According to PBEsol, Sr at the Lu position (Sr_{Lu}) in xenotime-type lutetium orthophosphate (site fraction 1/6) has a substitution energy of 4.6 eV.